First-principles data

Formula; Space group; Functional; Result
FeMnO6Sb2; #146; revPBE; "density of states within about 0.2 eV of the Fermi level 0.326 states/eV per atom; spin polarisation near the Fermi level -100 %; largest spin moment on one atom 3.589 μB"
TiPt2S3Se3; P3m1; DFT-PBEsol; density of states within about 0.2 eV of the Fermi level 0.183 states/eV per atom